LuHS (#194) by r2SCAN+D4 → electron effective mass for density of states calculations 0.75 m₀, minimum CB to CB+1 separation ΔE_min around the CBM 0.00 eV, lightest principal electron mass 0.43 m₀, m*_e along the heaviest axis 0.52 m₀, CB to CB+1 separation ΔE at the CBM k-point 0.00 eV, density of states effective mass of holes m_dh 0.36 m₀
CaAgVO4 (#63) by r²SCAN → electron effective mass for density of states calculations 2.33 m₀, lightest principal electron mass 1.20 m₀, m*_e along the heaviest axis 2.47 m₀, CB to CB+1 separation ΔE at the CBM k-point 0.42 eV, density of states effective mass of holes m_dh 3.56 m₀, minimum eigenvalue of the hole effective-mass tensor 1.28 m₀